DFT results

- rhombohedral Al1 S1 Si1 [R3̄m, rhombohedral]: HSE06+SOC intrinsic thermopower at 900 K with a scattering rate proportional to the density of states 387 uV/K
- tetragonal Cu2 O5 S2 Sc2 Sr3 [I4/mmm, tetragonal], free holes: r2SCAN+SOC Seebeck coefficient α for a doping density of 1e+18/cm³ at 900 K 732 uV/K, Seebeck coefficient α for a doping density of 1e+19/cm³ at 900 K 533 uV/K, Seebeck coefficient α for a doping density of 1e+20/cm³ at 900 K 335 uV/K, Seebeck coefficient α for a doping density of 1e+21/cm³ at 900 K 142 uV/K
- monoclinic Rb1 Sc5 Te8 [C2/m, monoclinic]: r2SCAN+SOC (remark: The undoped crystal's own electrons and holes change the coefficient by 10 μV/K or more up to 10¹⁹ per cm³ at 600 K and up to 10¹⁹ at 900 K, and the second set's often at heavier doping and lower temperature too. Those values hang on the gap, and on giving electrons and holes the same relaxation time. r2SCAN usually makes a gap too narrow. HSE06 gives these bands a gap of 0.71 eV) ni at 300 K 1.5e+16 cm^-3, ni at 600 K 1.8e+18 cm^-3, ni at 900 K 1.3e+19 cm^-3
- Cs3AlGe2O7 [C2/c], holes: HSE06+SOC (remark: The holes are so heavy that they may hop rather than move in bands, which the calculation assumes) largest ratio of power factor to scattering time at 300 K 3.8 ×10¹⁰ W/(m K² s), largest ratio of power factor to scattering time at 600 K 3.6 ×10¹⁰ W/(m K² s), largest ratio of power factor to scattering time at 900 K 3.5 ×10¹⁰ W/(m K² s)
- rhombohedral In1 Rh3 Se2 Sn1 [R3̄m, rhombohedral], free holes: r2SCAN+SOC (remark: The undoped crystal's own electrons and holes change the coefficient by 10 μV/K or more up to 10²⁰ per cm³ at 300 K, up to 10²¹ at 600 K and up to 10²¹ at 900 K, and the second set's often at heavier doping and lower temperature too. Those values, of which some even have their sign reversed, hang on the overlap, and on giving electrons and holes the same relaxation time. r2SCAN can close a real gap. HSE06 gives these bands no gap) Seebeck coefficient α for a doping density of 1e+18/cm³ at 300 K -17 uV/K, Seebeck coefficient α for a doping density of 1e+19/cm³ at 300 K -17 uV/K, Seebeck coefficient α for a doping density of 1e+20/cm³ at 300 K -15 uV/K, Seebeck coefficient α for a doping density of 1e+21/cm³ at 300 K 21 uV/K
- hexagonal Al1 La3 Mg1 Se7 [P6₃, hexagonal]: r2SCAN+rVV10 and r2SCAN (remark: signs depend on the cell's orientation) piezoelectric strain tensor component d14 -1.2 pC/N, piezoelectric strain tensor component d15 3.4 pC/N, piezoelectric strain tensor component d31 22.4 pC/N, piezoelectric strain tensor component d33 -57.5 pC/N
- monoclinic La1 Li1 S2 [P2₁/c, monoclinic], calculated at 300 K: r2SCAN κL ∥ a (within one 100 nm grain) 1.3 W/m-K, lattice thermal conductivity κL of an individual 100 nm crystallite along the b axis 1.2 W/m-K, c-axis κph within one 100 nm crystallite 1.2 W/m-K
- stibnite-type bismuth trisulfide: r2SCAN+rVV10 and r2SCAN wavenumber of the most intense Raman band 246 cm^-1, percentage of the total Raman spectral area in the strongest line 30, differential Raman cross section per unit volume of the strongest line 19000 ×10⁻⁹ per cm per sr, Raman efficiency summed over all modes 65000 ×10⁻⁹ per cm per sr, average high-frequency dielectric constant ε∞ 11.86; vs measured: electronic permittivity = 10.9 (orthorhombic)
- rhombohedral Al1 Ga1 Sb2 [R3m, rhombohedral], free holes: HSE06+SOC largest ratio of power factor to scattering time at 300 K 4.7 ×10¹⁰ W/(m K² s), largest ratio of power factor to scattering time at 600 K 15 ×10¹⁰ W/(m K² s), largest ratio of power factor to scattering time at 900 K 31 ×10¹⁰ W/(m K² s)
- orthorhombic ScOBr (scandium oxide bromide) [Pmmn, orthorhombic], calculated at 300 K: r2SCAN+rVV10 κL ∥ a (within one 100 nm grain) 7.5 W/m-K, lattice thermal conductivity κL of an individual 100 nm crystallite along the b axis 6.8 W/m-K, c-axis κph within one 100 nm crystallite 0.43 W/m-K
- SrZnCl4 [I41/a], holes: HSE06+SOC largest ratio of power factor to scattering time at 300 K 12 ×10¹⁰ W/(m K² s), largest ratio of power factor to scattering time at 600 K 19 ×10¹⁰ W/(m K² s), largest ratio of power factor to scattering time at 900 K 20 ×10¹⁰ W/(m K² s)
- trigonal Al1 F6 In1 Mg1 [P312, trigonal]: r2SCAN elastic modulus c11 90.9 GPa, elastic modulus c12 44.0 GPa, elastic modulus c13 25.4 GPa, elastic modulus c33 52.3 GPa, elastic modulus c44 10.2 GPa, elastic modulus c15 3.6 GPa
- tetragonal GdVO₄ (gadolinium orthovanadate) [P4/nbm, tetragonal]: r2SCAN isochoric specific heat capacity (298 K) 0.411 kJ/(kg K)
- barium monoferrite (BaFe₂S₄): HSE06 ε∞ 6.32, refractive index 2.51, birefringence 0.456, below-bandgap Fresnel reflectance 0.186, electronic polarizability 24.5 Å³ per formula unit
- tetragonal ZnSnP₂ (zinc tin diphosphide) [P4̄m2, tetragonal]: r2SCAN wavenumber of the highest-lying longitudinal polar phonon 352 cm^-1
- tetragonal As4 Be1 Ge2 Zn1 [I4̄, tetragonal], free holes: r2SCAN+SOC (remark: The undoped crystal's own electrons and holes change the coefficient by 10 μV/K or more up to 10¹⁸ per cm³ at 900 K, and the second set's often at heavier doping and lower temperature too. Those values hang on the gap, and on giving electrons and holes the same relaxation time. r2SCAN usually makes a gap too narrow. HSE06 gives these bands a gap of 1.20 eV) Seebeck coefficient α for a doping density of 1e+18/cm³ at 900 K 471 uV/K, Seebeck coefficient α for a doping density of 1e+19/cm³ at 900 K 424 uV/K, Seebeck coefficient α for a doping density of 1e+20/cm³ at 900 K 242 uV/K, Seebeck coefficient α for a doping density of 1e+21/cm³ at 900 K 102 uV/K
- cubic Cd1 S4 Zn3 [P4̄3m, cubic]: r2SCAN (remark: signs depend on the cell's orientation) electronic contribution to the Pockels coefficient r41 -1.50 pm/V
- monoclinic Ca1 Cu1 O3 Sr1 [C2/m, monoclinic]: r2SCAN square root of the a-axis mean-square displacement of Sr at 298 K 0.067 Å, u_rms(Sr) along b at 298 K 0.075 Å, r.m.s. amplitude of thermal vibration of Sr along the c-axis at T = 298 K 0.074 Å, square root of the a-axis mean-square displacement of Ca at 298 K 0.072 Å, u_rms(Ca) along b at 298 K 0.084 Å, r.m.s. amplitude of thermal vibration of Ca along the c-axis at T = 298 K 0.077 Å
- tetragonal Al1 Cu2 In1 Se4 [I4̄2m, tetragonal]: HSE06+SOC ratio of electrical conductivity to relaxation time at 600 K without doping 5.9e-05 ×10¹⁸ per Ω m s, ratio of electrical conductivity to relaxation time at 900 K without doping 0.0048 ×10¹⁸ per Ω m s
- trigonal Cd1 Te2 Zn1 [P3m1, trigonal], calculated at 300 K: r2SCAN+rVV10 κL ∥ a (within one 100 nm grain) 3.0 W/m-K, lattice thermal conductivity κL of an individual 100 nm crystallite along the b axis 3.0 W/m-K, c-axis κph within one 100 nm crystallite 2.4 W/m-K
- monoclinic Ba1 Hf1 O6 Sr1 Zr1 [P2₁, monoclinic], calculated at 300 K: r2SCAN median mean free path of heat-carrying phonons 1.9 nm, median speed of heat-carrying phonons 2.2 km s⁻¹, τ_median of heat-conducting phonons 1.2 ps
- orthorhombic O3 Pd1 Sr2 [Immm, orthorhombic], free holes: r2SCAN+SOC (remark: The undoped crystal's own electrons and holes change the coefficient by 10 μV/K or more up to 10¹⁹ per cm³ at 600 K and up to 10²⁰ at 900 K, and the second set's often at heavier doping and lower temperature too. Those values, of which some even have their sign reversed, hang on the gap, and on giving electrons and holes the same relaxation time. r2SCAN usually makes a gap too narrow. HSE06 gives these bands a gap of 2.03 eV) Seebeck coefficient α for a doping density of 1e+18/cm³ at 900 K -224 uV/K, Seebeck coefficient α for a doping density of 1e+19/cm³ at 900 K -164 uV/K, Seebeck coefficient α for a doping density of 1e+20/cm³ at 900 K 283 uV/K, Seebeck coefficient α for a doping density of 1e+21/cm³ at 900 K 225 uV/K
- rhombohedral Ag3 F3 Mo1 O3 [R3, rhombohedral]: r2SCAN (remark: signs depend on the cell's orientation) electronic contribution to the Pockels coefficient r33 2.46 pm/V, electronic contribution to the Pockels coefficient r22 0.71 pm/V, electronic contribution to the Pockels coefficient r13 -0.90 pm/V, electronic contribution to the Pockels coefficient r51 -1.16 pm/V, electronic contribution to the Pockels coefficient r41 0.00 pm/V, electronic contribution to the Pockels coefficient r11 -0.53 pm/V
- rhombohedral Li₂BeF₄ (dilithium tetrafluoroberyllate) [R3̄, rhombohedral], calculated at 300 K: r2SCAN phonon frequency below which 50% of the heat is carried for a grain size of 100 nm 62 cm^-1, phonon frequency below which 90% of the heat is carried for a grain size of 100 nm 187 cm^-1